First-principles data

ZrPt6Cd (space group #123)
functional: r²SCAN
nearest neighbours (Pt–Pt): 2.81 Å
nearest neighbours (Zr–Pt): 2.81 Å
nearest neighbours (Pt–Cd): 2.85 Å

Rb4LiCe3Se8 (space group R-3m)
functional: r²SCAN+rVV10
nearest neighbours (Ce–Se): 2.88 Å
nearest neighbours (Li–Se): 2.96 Å
nearest neighbours (Rb–Se): 3.40 Å

Cs2FeMoS4 (space group #70)
functional: r²SCAN+rVV10
nearest neighbours (Fe–S): 2.26 Å
nearest neighbours (Mo–S): 2.28 Å
nearest neighbours (Cs–S): 3.57 Å

Gd2PCl2 (space group #164)
functional: r²SCAN+rVV10
nearest neighbours (Gd–P): 2.78 Å
nearest neighbours (Gd–Cl): 2.82 Å

Cs3ScPo3 (space group #12)
functional: r²SCAN+rVV10
nearest neighbours (Sc–Po): 2.81 Å
nearest neighbours (Cs–Po): 3.74 Å

Y2VIr3 (space group #166)
functional: r²SCAN
nearest neighbours (V–Ir): 2.56 Å
nearest neighbours (Y–Ir): 2.94 Å

MnRuSn4 (space group #140)
functional: r²SCAN
nearest neighbours (Mn–Ru): 2.80 Å
nearest neighbours (Ru–Sn): 2.82 Å

CaTiN2 (space group #33)
functional: r²SCAN
nearest neighbours (Ti–N): 1.90 Å
nearest neighbours (Ca–N): 2.32 Å

Na2CaOsO6 (space group P21/c)
functional: r²SCAN
nearest neighbours (Os–O): 1.84 Å
nearest neighbours (Ca–O): 2.28 Å
nearest neighbours (Na–O): 2.35 Å

Sn3GeSe4 (space group #6)
functional: r²SCAN+rVV10
nearest neighbours (Ge–Se): 2.55 Å
nearest neighbours (Sn–Se): 2.73 Å

LaPdO3 (space group #167)
functional: r²SCAN
nearest neighbours (Pd–O): 2.07 Å
nearest neighbours (La–O): 2.39 Å

EuCuScSeS2 (space group Cmcm)
functional: r²SCAN
nearest neighbours (Cu–S): 2.28 Å
nearest neighbours (Cu–Se): 2.42 Å
nearest neighbours (Sc–S): 2.63 Å
nearest neighbours (Eu–S): 3.00 Å

ZrP2O6F2 (space group #164)
functional: r²SCAN+rVV10
nearest neighbours (P–O): 1.51 Å
nearest neighbours (P–F): 1.55 Å
nearest neighbours (Zr–O): 2.07 Å

Co6AlGe (space group P4/mmm)
functional: r²SCAN
nearest neighbours (Co–Co): 2.44 Å
nearest neighbours (Co–Ge): 2.44 Å
nearest neighbours (Co–Al): 2.46 Å

Cs3H2Br (space group P-3m1)
functional: r²SCAN+rVV10
nearest neighbours (Cs–H): 3.20 Å
nearest neighbours (Cs–Br): 3.55 Å

Li2LaNpTe4 (space group #10)
functional: r²SCAN+rVV10
nearest neighbours (Li–Te): 3.06 Å
nearest neighbours (Np–Te): 3.16 Å
nearest neighbours (La–Te): 3.20 Å